Computed values

BaPdBi$_2$ (#63) was studied in vdW-DF-cx, where its calculated E$_{gap}$ equals 0.00 eV.

IrCo2CuGa4 (R-3m) was studied in HSE12s, where its calculated E$_{gap}$ equals 0.00 eV.

Within HSE, Ag$_4$Ge$_2$S$_4$TeSe (#8) (-2% (001) biaxial strain) is found to have a calculated E$_{gap}$ of 1.41 eV.

Within evGW0@PBEsol, In$_7$Te$_{10}$ (#155) (pressure: 1.5 GPa) is found to have a calculated E$_{gap}$ of 1.74 eV.

Fe$_2$GaC (#187) was studied in HSE, where its calculated E$_{gap}$ equals 0.00 eV.

Ca$_2$HgO$_3$ (#164) was studied in GW (G0W0@r2SCAN), where its calculated E$_{gap}$ equals 2.66 eV.

Within HISS, W$_3$Co$_2$Al$_3$ (#189) (-2.4% (11-20) biaxial strain) is found to have a calculated E$_{gap}$ of 0.00 eV.

SnSi$_5$C$_6$ (#146) (uniaxial [0001] strain of -2%) was studied in r2SCAN+rVV10, where its calculated E$_{gap}$ equals 2.78 eV.

Within HSE, CaNiCl$_6$ (#148) is found to have a calculated E$_{gap}$ of 1.88 eV.

Within HSE, Ni$_3$Au$_2$CuSn$_2$ (#6) (uniaxial [100] strain of +1.2%) is found to have a calculated E$_{gap}$ of 0.00 eV.

Mn$_4$CoPtNi$_4$ (#83) (under biaxial strain of +3% in the (001) plane, other dimensions fixed) was studied in HSE (remark: not the ground state), where its calculated E$_{gap}$ equals 0.00 eV.

Within GGA-PBEsol, Pb4CdS4Te (I4/m) is found to have a calculated E$_{gap}$ of 0.46 eV.